At the r²SCAN level, La₂Rh₂Ge (C2/c) shows a shortest Rh–Ge bond length of 2.59 Å and a shortest La–Rh bond length of 2.89 Å.